Computed values

Ca$_{2}$GeO$_{10}$Si$_{3}$ (P$\bar{1}$) was studied in DFT (r2SCAN), where its volume per atom equals 10.4 Å3/atom. Within PET-MAD-S 1.6 (machine-learned potential), HLiSn (P2$_{1}$/m) is found to have a volume per atom of 17.4 Å3/atom. Within MS2, ITeY (P4/nmm) is found to have a volume per atom of 31.3 Å3/atom. CaLa$_{2}$Zn$_{3}$ (P4/mmm) was studied in DFT (PBEsol), where its volume per atom equals 24.8 Å3/atom. Co$_{2}$Ge$_{2}$Lu (I4/mmm) (uniaxial [001] strain of -1.5%) was studied in HISS, where its volume per atom equals 14.7 Å3/atom. CoNiZn$_{2}$ (P4/mmm) was studied in r2SCAN+rVV10, where its volume per atom equals 11.3 Å3/atom. Ge$_{3}$Pt$_{2}$Si (Pn$\bar{3}$m) was studied in DFT (PBEsol), where its volume per atom equals 17.5 Å3/atom. Within PET-OMAD-S+D3(BJ) (machine-learned potential), GaInSb$_{2}$ (P$\bar{4}$m2) ((3,3) superlattice) is found to have a volume per atom of 30.3 Å3/atom. Within DFT (r2SCAN), Hg$_{2}$Se$_{4}$TeZn$_{3}$ (R3m) is found to have a volume per atom of 26.5 Å3/atom. Within DFT (PBEsol), Nb3V2 (Fmmm) is found to have a volume per atom of 15.7 Å3/atom. Ag$_{2}$MgPbS$_{4}$ (P$\bar{4}$2m) was studied in DFT (PBEsol), where its volume per atom equals 23.9 Å3/atom. Within DFT (PBEsol), Ca$_{4}$FeN$_{2}$NiPt$_{2}$ (I4/mmm) (biaxial ε$_{∥}$ = +0.8%, (001) plane) is found to have a volume per atom of 17.1 Å3/atom.